DFT results

Calculations on ringwoodite (magnesium orthosilicate) (uniaxially strained by +1.5% along [111]) with GAM yield an E(ε) − E(0) of 1.857 meV per atom and a uniaxial tensile stress (negative in compression) of 4.674 GPa. With DFT-PBEsol, we obtain for Cu2CdSiS4 (space group Pmn21) (+1.5% uniaxial strain along [010]) an E(ε) − E(0) of 1.068 meV per atom and a uniaxial tensile stress (negative in compression) of 1.229 GPa.